First-principles data

thallium astatide (space group Fm-3m)
functional: HSE
theoretical band gap: 2.29 eV

intermetallic MoPt2Cu (space group P4/mmm), (110) face, 5.8 Å thick layer
functional: HSE
theoretical band gap: 0.00 eV

KTO (space group R-3)
functional: r²SCAN+rVV10
theoretical band gap: 5.11 eV
measured: KTaO3 (perovskite, Pm-3m): band gap = 3.6 eV

Co4Se4Br3Cl (space group P1)
functional: rev-vdW-DF2
theoretical band gap: 0.49 eV

zirconium titanium vanadium nitride Zr2Ti3VN8 (space group Cm)
functional: GGA-PBEsol
theoretical band gap: 0.00 eV

In2Al2P3Sb (space group Cm)
functional: r²SCAN
theoretical band gap: 0.76 eV

AgCdGaTe3 (space group Cm), (010) surface, 6.7 Å film
functional: HISS+SOC
theoretical band gap: 1.97 eV

CoTi2S4 (space group C2/m), (001) surface, 15.3 Å film
functional: HSE
theoretical band gap: 0.00 eV